First-principles data

monoclinic Cd5S2SeTe2 (Cm), neutral Li_i center, periodic cell with 30 atoms by WC (remark: doubtful) -> total spin magnetic moment of the cell 0.428 μ_B, largest local magnetic moment (spin contribution) 0.041 μ_B
trigonal ordered Sn0.5Si0.5C (P3m1) by DFT (PBE) -> harmonic mean of the directional hole effective masses 0.457 m0, G_VRH 113.8 GPa, aggregate Young's modulus Y (VRH) 275.6 GPa, elastic constant C11 318.9 GPa, elastic constant C12 86.26 GPa
orthorhombic Sn2Nb2ZrTa3 (Pmm2) by PET-MAD-S 1.6 (machine-learned potential) -> average volume per atom 19.2 A^3/atom
CuBiOTe (P4/nmm), (100) surface, 6.1 Å film by r2SCAN meta-GGA (remark: doubtful) -> work function Φ 3.72 eV
trigonal CaH2O2 (P-3m1), ultrathin sheet, 3L by vdW-DF-cx -> cleavage energy 0.55 J/m^2
cubic Ru2NbTi (Fm-3m), Fe_Ru center, 1 in every 16 substituted by DFT (PBE) -> substitutional energy 0.22 eV
monoclinic In2GeSiO7 (Cm), N_O center (site 1 of 5), 1 in every 21 substituted by WC -> total spin magnetic moment of the cell 1 μ_B, largest local magnetic moment (spin contribution) 0.761 μ_B
monoclinic LiAsSe2(010) slab (Cc), film thickness 5.4 Å by DFT (PBEsol) -> ionisation energy 5.32 eV
orthorhombic NiTh (Pnma) by DFT (PBEsol) -> electronic density of states near the Fermi level (within about 0.4 eV) 0.958 states/eV per atom
rhombohedral ordered CdS0.6Se0.4(11-20) slab (R-3m), film thickness 5.9 Å by DFT (PBE) -> electronic density of states near the Fermi level (within about 0.2 eV) 0.380 states/eV per atom
AlNbN2 (R-3m), (11-20) surface, 8.7 Å film by r2SCAN meta-GGA -> mean nearest-neighbour distance 1.992 Å, geometric slab thickness excluding atomic radii 7.271 Å, separation of the closest pair of atoms 1.881 Å
α-Sn (Fd-3m), neutral Cu_i center, periodic cell with 32 atoms by PBE+U -> electronic density of states near the Fermi level (within about 0.4 eV) 0.153 states/eV per atom